Calculated properties

r2SCAN+U run on NiV2(NH3)2O6 (Pnma) finished: formation enthalpy = -1.3 eV atom⁻¹
hybrid DFT (HSE06) run on AgZnPdF6 (C2/c) finished: calculated minimum direct band gap = 1.81 eV
r2SCAN+U shifted to the HSE06 gap run on MgMnInO4 (P4_122) finished: refractive index perpendicular to the c axis at 589 nm = 2.10, c-axis refractive index at 589 nm = 1.97
r2SCAN+rVV10 run on Co2PtTe6 (P-31m) finished: B_0 = 56 GPa
DFT (r2SCAN) run on CaCo2Ga9 (P6/mmm) finished: unscreened Drude plasma energy = 3.48 eV, unscreened plasma energy (minimum over polarisation directions) = 3.27 eV, lowest plasmon energy = 14.50 eV, absorptance averaged over the solar spectrum in the opaque limit = 42 %, light transmittance τ_v of a 10 nm layer = 13 %, hyperbolic bandwidth = 0.00 eV
r2SCAN+rVV10 run on C24H14O4 (P-1) finished: electron effective mass m* = 4.20 mₑ
DFT (r2SCAN) run on DyMnCu4P3 (Pnma) finished: number of electrons in occupied 5d states per Dy atom = 2.4, number of electrons in occupied 3d states per Mn atom = 5.6, E_F-referenced center of mass of the occupied Mn 3d partial DOS = -3.53 eV, number of electrons in occupied 3d states per Cu atom = 9.7, E_F-referenced center of mass of the occupied Cu 3d partial DOS = -3.94 eV, number of electrons in occupied 3p states per P atom = 4.2
DFT (r2SCAN) run on Ca2Pt4Ge3Bi (P-4m2) finished: density of states at the Fermi energy including spin-orbit interaction = 0.45 per eV per atom
DFT (r2SCAN) run on SrScPd2Al (I-4m2) finished: Sc NQCC (absolute value) = 18.1 MHz, Sc NQR frequency ν_NQR (highest line) = 3.88 MHz, V_zz(Pd) = 12.9 ×10²¹ V/m², quadrupole asymmetry parameter for palladium = 0.30, Pd NQCC (absolute value) = 206 MHz, Pd NQR frequency ν_NQR (highest line) = 60.9 MHz
DFT (r2SCAN) run on BaTiO3 (P-3m1) finished: energy above hull (E_hull) = 35 meV/atom, cohesion energy = 6.42 eV atom⁻¹, volumetric mass density = 5.81 g/cm3; vs experiment: BaTiO3 (perovskite, P4mm): density = 6 g/cm³ (approximate)
DFT (r2SCAN) run on Ba2Si3O8 (P21/c) finished: elastic tensor component C11 = 97.0 GPa, elastic tensor component C12 = 38.8 GPa, elastic tensor component C13 = 54.9 GPa, elastic tensor component C22 = 109 GPa, elastic tensor component C23 = 32.2 GPa, elastic tensor component C33 = 117 GPa
DFT (r2SCAN) run on Ba2LaRhO6 (C2/m) finished: Rh atomic magnetic moment μ(Rh) = 0.96 Bohr magnetons
DFT (r2SCAN) run on Zr5S8 (C2/m) finished: average QTAIM charge of Zr = 1.96 e, average QTAIM charge of S = -1.23 e
r2SCAN+U run on TlPb2NpCl8 (P2/m) finished: mean Bader basin volume V_Bader of Tl = 32.4 Å3, mean Bader basin volume V_Bader of Pb = 25.5 Å3, mean Bader basin volume V_Bader of Np = 21.4 Å3, mean Bader basin volume V_Bader of Cl = 35.2 Å3
DFT (r2SCAN) run on Co3Be2Ge (P-3m1) finished: unscreened Drude plasma energy = 5.10 eV, unscreened plasma energy (minimum over polarisation directions) = 5.01 eV, lowest plasmon energy = 22.61 eV, LSPR quality factor −ε′/ε″ (λ = 633 nm) = 0.11, absorptance averaged over the solar spectrum in the opaque limit = 44 %, light transmittance τ_v of a 10 nm layer = 27 %
DFT (r2SCAN) run on In2O3 (P63/mmc) finished: hole effective mass in the ab plane = 3.5 mₑ, m_h* along c = 4.9 mₑ
DFT (r2SCAN) run on Cs2NaPu3O12 (R-3m) finished: formation enthalpy = -2.4 eV atom⁻¹
DFT (r2SCAN) run on LaMg5Pt2 (Immm) finished: B_0 = 66 GPa
r2SCAN+rVV10 run on NaBr·H2O (Pmma) finished: effective hole mass parallel to a = 1.6 mₑ, m_h* along c = 2.7 mₑ, effective mass of holes in the b direction = 15 mₑ
r2SCAN+rVV10 run on CeAgSb2 (P4/nmm) finished: CIE L* = 74, CIELAB a* (+ red, − green) = 1, yellowness (b*) = 0.00, CIELAB chroma = 1
hybrid DFT (HSE06) run on InNbOCl4 (C2) finished: calculated minimum direct band gap = 2.14 eV, calculated band gap in the presence of spin-orbit coupling = 1.79 eV
DFT (r2SCAN) run on MnRu5 (P-62m) finished: formation enthalpy = 0.0 eV atom⁻¹
r2SCAN+rVV10 run on Rb5O2I (Cmcm) finished: energy above hull (E_hull) = 67 meV/atom, cohesion energy = 2.64 eV atom⁻¹, volumetric mass density = 3.67 g/cm3, heat of formation with spin-orbit effects included = -1.224 eV atom⁻¹
DFT (r2SCAN) run on Sc2Fe2Ge2C (C2/m) finished: V_zz(Ge) = 6.31 ×10²¹ V/m², quadrupole asymmetry parameter for germanium = 0.27, Ge NQCC (absolute value) = 29.9 MHz, Ge NQR frequency ν_NQR (highest line) = 4.96 MHz, V_zz(C) = -1.91 ×10²¹ V/m², quadrupole asymmetry parameter for carbon = 0.43
r2SCAN+rVV10 run on Ca2Bi10O17 (Cm) finished: average QTAIM charge of Ca = 1.64 e, average QTAIM charge of Bi = 1.82 e, average QTAIM charge of O = -1.26 e
DFT (r2SCAN) run on CaYPdPt (F-43m) finished: B_0 = 90 GPa
r2SCAN + SOC run on Sr2CeThP4 (P2/m) finished: valence-band spin-splitting energy = 0.00 meV, spin-splitting parameter α of the valence band = 0.00 eV Å, energy separation of the spin-split conduction bands = 0.00 meV, spin-splitting coefficient α for conduction electrons = 0.00 eV Å
DFT (r2SCAN) run on Eu(OH)Br (C2/m) finished: m_e* along b = 0.36 mₑ, electron m* at 15° relative to [101] = 0.38 mₑ, electron m* at 10° relative to [10−1] = 0.42 mₑ
hybrid DFT (HSE06) run on Ba2Ti3O8 (C2/m) finished: calculated minimum direct band gap = 4.36 eV, calculated band gap in the presence of spin-orbit coupling = 4.32 eV
DFT (r2SCAN) run on La4Mg3 (I4/mmm) finished: density of states at the Fermi level = 0.96 per eV per atom
DFT (r2SCAN) run on HfTiZnC (R3m) finished: shear modulus G = 58.8 GPa, Young modulus = 153 GPa, Poisson's ratio ν = 0.30, volumetric mass density = 8.51 g/cm3, bulk modulus = 126 GPa, universal elastic anisotropy (A_U) = 5.3
DFT (r2SCAN) run on YMgRhIn3 (Pmma) finished: minimum magnesium–rhodium bond distance d_min = 2.58 Å, minimum rhodium–indium bond distance d_min = 2.78 Å, minimum yttrium–rhodium bond distance d_min = 2.88 Å